[rev-vdW-DF2] C₂H₆ adsorbed on the Rh (211) facet: max. C-H bond length (adsorbate) = 1.13 angstrom, length of the C–C bond in the adsorbed state = 1.52 angstrom
[rev-vdW-DF2] CH₄ on the mixed cobalt/silicon-terminated CoSi (100) surface: max. C-H bond length (adsorbate) = 1.12 angstrom
[rev-vdW-DF2] C₂H₆ on Si-terminated TiSi(210) (b < c < a setting): max. C-H bond length (adsorbate) = 1.12 angstrom, length of the C–C bond in the adsorbed state = 1.52 angstrom
[rev-vdW-DF2] MoO(CH₃)F₃ adsorbed on the Mo (110) facet (remark: some starts fell apart, so it may be short-lived): max. C-H bond length (adsorbate) = 1.16 angstrom, max. Mo-F bond length (adsorbate) = 2.15 angstrom, r(Mo–O) within the adsorbate = 2.12 angstrom